ZrNi4Sn in F-43m by r²SCAN -> Zr-4d N(E_F) per eV per Zr atom 0.62, Ni-3d N(E_F) per eV per Ni atom 0.75, Sn-5s N(E_F) per eV per Sn atom 0.032, Sn-5p N(E_F) per eV per Sn atom 0.69
Mg5Pd6P in Cmmm by r²SCAN -> Pd-4d N(E_F) per eV per Pd atom 0.24, P-3p N(E_F) per eV per P atom 0.55
Y9Mg5Ni4 in P4/mmm, #123 by r²SCAN -> Y-4d N(E_F) per eV per Y atom 0.94, Ni-3d N(E_F) per eV per Ni atom 0.25
In7Al in Fm-3m, #225 by r²SCAN -> In-5s N(E_F) per eV per In atom 0.15, In-5p N(E_F) per eV per In atom 0.32, Al-3p N(E_F) per eV per Al atom 0.36
Ag4SbTe4 in C2/m, #12 by r2SCAN+rVV10 -> Ag-4d N(E_F) per eV per Ag atom 0.11, Sb-5s N(E_F) per eV per Sb atom 0.11, Sb-5p N(E_F) per eV per Sb atom 0.15, Te-5s N(E_F) per eV per Te atom 0.013, Te-5p N(E_F) per eV per Te atom 0.54
ScZnSn in P63/mmc, #194 by r²SCAN -> Sc-3d N(E_F) per eV per Sc atom 0.38, Zn-3d N(E_F) per eV per Zn atom 0.005, Sn-5s N(E_F) per eV per Sn atom 0.006, Sn-5p N(E_F) per eV per Sn atom 0.067
MoRhP in Pnma, #62 by r²SCAN -> Mo-4d N(E_F) per eV per Mo atom 0.57, Rh-4d N(E_F) per eV per Rh atom 0.31, P-3p N(E_F) per eV per P atom 0.062
NbVAs in Pnma, #62 by r²SCAN -> Nb-4d N(E_F) per eV per Nb atom 0.75, V-3d N(E_F) per eV per V atom 1.00, As-4s N(E_F) per eV per As atom 0.012, As-4p N(E_F) per eV per As atom 0.076
CoPd5Se in P4/mmm by r²SCAN -> Co-3d N(E_F) per eV per Co atom 0.20, Pd-4d N(E_F) per eV per Pd atom 0.32, Se-4p N(E_F) per eV per Se atom 0.51
MoIrZn2 in P4mm, #99 by r²SCAN -> Mo-4d N(E_F) per eV per Mo atom 0.81, Ir-5d N(E_F) per eV per Ir atom 0.33, Zn-3d N(E_F) per eV per Zn atom 0.010
LaAu2Zn4 in Cmmm, #65 by r²SCAN -> La-5d N(E_F) per eV per La atom 0.93, La-4f N(E_F) per eV per La atom 0.11, Au-5d N(E_F) per eV per Au atom 0.065, Zn-3d N(E_F) per eV per Zn atom 0.006
BaAuAl2Sn in I4mm, #107 by r²SCAN -> Ba-5d N(E_F) per eV per Ba atom 0.37, Au-5d N(E_F) per eV per Au atom 0.066, Al-3p N(E_F) per eV per Al atom 0.30, Sn-5s N(E_F) per eV per Sn atom 0.015, Sn-5p N(E_F) per eV per Sn atom 0.28
Ca4Rh3 in C2/c, #15 by r²SCAN -> Ca-3d N(E_F) per eV per Ca atom 0.22, Rh-4d N(E_F) per eV per Rh atom 0.91
Nb5Ru4Si4 in I4/m, #87 by r²SCAN -> Nb-4d N(E_F) per eV per Nb atom 0.57, Ru-4d N(E_F) per eV per Ru atom 0.55, Si-3p N(E_F) per eV per Si atom 0.091
RuS in P4/nmm, #129 by r2SCAN+rVV10 -> Ru-4d N(E_F) per eV per Ru atom 0.41, S-3p N(E_F) per eV per S atom 0.14
PdPt8In2 in Immm by r²SCAN -> Pd-4d N(E_F) per eV per Pd atom 0.74, Pt-5d N(E_F) per eV per Pt atom 0.88, In-5s N(E_F) per eV per In atom 0.062, In-5p N(E_F) per eV per In atom 0.19
FeCo7 in P4/mmm, #123 by r²SCAN -> Fe-3d N(E_F) per eV per Fe atom 0.41, Co-3d N(E_F) per eV per Co atom 0.45
Ca3Pt7Si2 in R-3m by r²SCAN -> Ca-3d N(E_F) per eV per Ca atom 0.19, Pt-5d N(E_F) per eV per Pt atom 0.22, Si-3p N(E_F) per eV per Si atom 0.30
Mg5Ni in Pmma by r²SCAN -> Ni-3d N(E_F) per eV per Ni atom 0.47
Zr2Co2Si in C2/c, #15 by r²SCAN -> Zr-4d N(E_F) per eV per Zr atom 1.10, Co-3d N(E_F) per eV per Co atom 0.78, Si-3p N(E_F) per eV per Si atom 0.34
hexagonal GdCu5 by r²SCAN -> Gd-5d N(E_F) per eV per Gd atom 1.21, Gd-4f N(E_F) per eV per Gd atom 0.037, Cu-3d N(E_F) per eV per Cu atom 0.16
AlV2Se4 in Fd-3m, #227 by r²SCAN -> Al-3p N(E_F) per eV per Al atom 0.041, V-3d N(E_F) per eV per V atom 2.12, Se-4p N(E_F) per eV per Se atom 0.22
Sc6Sn2C in Fm-3m, #225 by r²SCAN -> Sc-3d N(E_F) per eV per Sc atom 1.15, Sn-5s N(E_F) per eV per Sn atom 0.004, Sn-5p N(E_F) per eV per Sn atom 0.10, C-2p N(E_F) per eV per C atom 0.14
Hf5CoSn3 in P63/mcm, #193 by r²SCAN -> Hf-5d N(E_F) per eV per Hf atom 0.88, Co-3d N(E_F) per eV per Co atom 0.74, Sn-5s N(E_F) per eV per Sn atom 0.013, Sn-5p N(E_F) per eV per Sn atom 0.14